Calculated properties

r2SCAN predicts that Ce₃NdSm₄N₈ in R3̄m has a total magnetisation with the Nd and Sm 4f moments omitted of 0.00 μB per formula unit.